surface reaction MoO₂Cl₂(ads) + H(ads) → MoO₂Cl(ads) + HCl(ads) on Mo(110); optB88-vdW//rev-vdW-DF2 (remark: this method puts whole depositions too far uphill); reaction energy with each species adsorbed separately: 2.06 eV
surface reaction cyclo[CCCCHCH](a) → CCHCHCC(a) on the Ru(101̄5) facet; optB88-vdW//rev-vdW-DF2 (remark: not checked against measurements); reaction energy with each species adsorbed separately: -1.15 eV
dried amorphous SiO₂ surface exposing strained Si sites (free OH density 1.4 nm⁻²), reaction O-H* + GeCl4 → O-GeCl3* + HCl, supercell area of 1.45 nm²; ωB97M-V//r2SCAN+rVV10 (remark: not checked against measurements; one patch of a glass that a learned potential made; the slab has a lower form); energy of the adsorbed products relative to the separated reactants: -0.40 eV; energy of the separated products relative to the separated reactants: -0.14 eV; desorption energy of the gaseous by-product: 0.26 eV
the reaction SiCl2N(CH3)2* → N(CH3)2* + SiCl2* on Si-terminated NbSi2(10-12); rev-vdW-DF2 (remark: not checked against measurements); reaction energy with each species adsorbed separately: 0.18 eV